First-principles data

At the optB88-vdW level, a 2D sheet of ordered PdSe$_{0.5}$Te$_{0.5}$ (remark: doubtful) shows an E$_{vac}$ − E$_F$ of 5.51 eV.
According to DFT (r2SCAN), a 2D sheet of MnCoSSe (remark: doubtful) has an E$_{vac}$ − E$_F$ of 4.56 eV.
At the DFT (PBE) level, a 2D sheet of Cr$_3$CoS$_4$Br$_4$ (-1.2% uniaxial strain along the shortest lattice vector) shows an E$_{vac}$ − E$_F$ of 5.64 eV.
At the MS2 level, a sheet of RuOCl2 (+2% biaxial strain in its plane) shows an E$_{vac}$ − E$_F$ of 6.20 eV.
At the PBEsol+D3 level, a 2D sheet of CuSn$_3$O$_4$ (remark: doubtful) shows an E$_{vac}$ − E$_F$ of 4.61 eV.
At the DFT (PBEsol) level, a sheet of VMoSe4 (remark: doubtful) shows an E$_{vac}$ − E$_F$ of 5.48 eV.
At the DFT (LDA) level, a 2D sheet of GeSb$_2$S$_4$ (uniaxial strain of +2.4% in the sheet plane, transverse to the shortest primitive vector) (remark: doubtful) shows an E$_{vac}$ − E$_F$ of 5.41 eV.
At the DFT (PBEsol) level, a 2D sheet of ZrSnSe$_4$ (-0.5% uniaxial strain along the shortest lattice vector) shows an E$_{vac}$ − E$_F$ of 5.82 eV.
At the DFT (LDA) level, a 2D sheet of MoPtS$_4$ shows an E$_{vac}$ − E$_F$ of 5.47 eV.
At the PW91 level, a 2D sheet of NbMoS$_4$ (uniaxial strain of +0.75% in the sheet plane, transverse to the shortest primitive vector) shows an E$_{vac}$ − E$_F$ of 6.05 eV.
According to DFT (PBEsol), a sheet of TaNbS2Se2 has an E$_{vac}$ − E$_F$ of 5.75 eV.
According to DFT (PBEsol), a 2D sheet of TiSnS$_4$ (remark: doubtful) has an E$_{vac}$ − E$_F$ of 6.40 eV.